Computed values

Crystal & Space group & Functional & Result \\
\hline
triclinic C₁₄H₁₄CdO₈ & P1̄ & r2SCAN+rVV10 & ΔE_hull 173 meV per atom; E_coh 4.96 eV/atom; calculated density 2.07 g cm⁻³ \\
TlHgIrCl6 & P312 & r2SCAN+rVV10 & calculated band gap 1.9 eV \\